formula, symmetry, system, theory, remark, result
Y2Cu2O5 (yttrium copper oxide), "C2/m, no. 12", -, r2SCAN meta-GGA, -, density of states N(E) averaged over approximately EF ± 0.2 eV 0.282 states/eV per atom
Zr3AlN (zirconium aluminum nitride), "Cmcm, no. 63", "(110) facet, 9.6 Å slab", r2SCAN meta-GGA, -, density of states N(E) averaged over approximately EF ± 0.2 eV 0.799 states/eV per atom
MgRh2 intermetallic, -, "slab model of the (10-10) surface, thickness ~13 Å, In replacing the outermost Mg atoms", HSE06 hybrid DFT, -, density of states N(E) averaged over approximately EF ± 0.2 eV 0.428 states/eV per atom
AgSn4 intermetallic, "P4/nbm, no. 125", -, DFT (PBEsol), doubtful, density of states N(E) averaged over approximately EF ± 0.2 eV 0.432 states/eV per atom
Zr3FeAl3Si2 (zirconium iron aluminum silicide), "P-62m, no. 189", "(10-10) facet, 11.4 Å slab", r2SCAN meta-GGA, -, density of states N(E) averaged over approximately EF ± 0.2 eV 0.371 states/eV per atom
LaAuSi (lanthanum gold silicide), "P-6m2, no. 187", "(11-20) facet, 6.5 Å slab", MS1, -, density of states N(E) averaged over approximately EF ± 0.2 eV 0.580 states/eV per atom
Hf4NbZn5 intermetallic, "P4/mmm, no. 123", "(101) facet, 9.8 Å slab", HSE06 hybrid DFT, -, density of states N(E) averaged over approximately EF ± 0.2 eV 0.612 states/eV per atom
Ta2Nb5 intermetallic, -, "slab model of the (0001) surface, roughly 13 Å in thickness, corresponding to a {111} face of the cubic parent", HSE06 hybrid DFT, -, density of states N(E) averaged over approximately EF ± 0.2 eV 0.950 states/eV per atom
CoPt3 intermetallic, -, "slab model of the (111) surface, thickness ~11 Å, Zn replacing the outermost Co atoms", DFT (PBEsol), -, density of states N(E) averaged over approximately EF ± 0.2 eV 1.284 states/eV per atom; spin polarization P close to the Fermi level -30.74 %; maximum spin magnetic moment on a single atom 2.004 μ_B
WNiAl intermetallic, "Cmmm, no. 65", "(100) facet, 8.1 Å slab", SOGGA, -, density of states N(E) averaged over approximately EF ± 0.2 eV 0.903 states/eV per atom
RhPd intermetallic, "P3m1, no. 156", "(11-20) facet, 8.1 Å slab", optB88-vdW, -, density of states N(E) averaged over approximately EF ± 0.2 eV 1.704 states/eV per atom
Ce2Ru2Al intermetallic, "Cmce, no. 64", -, DFT (PBEsol), -, density of states N(E) averaged over approximately EF ± 0.2 eV 1.458 states/eV per atom
BaSrPdAl, R3m, "(11-20) surface, 6.6 Å film", r2SCAN+D3(BJ), -, density of states N(E) averaged over approximately EF ± 0.2 eV 0.923 states/eV per atom
Ag5Al2 intermetallic, "R-3m, no. 166", -, vdW-DF3-opt1, -, density of states N(E) averaged over approximately EF ± 0.2 eV 0.284 states/eV per atom
TaNbCrFe, P4mm, "(110) surface, 4.3 Å film", r2SCAN meta-GGA, -, density of states N(E) averaged over approximately EF ± 0.2 eV 0.955 states/eV per atom; spin polarization P close to the Fermi level -26.97 %; maximum spin magnetic moment on a single atom 2.355 μ_B
HfTiNiSi3 (hafnium titanium nickel silicide), "Amm2, no. 38", -, DFT (PBEsol), -, density of states N(E) averaged over approximately EF ± 0.2 eV 0.722 states/eV per atom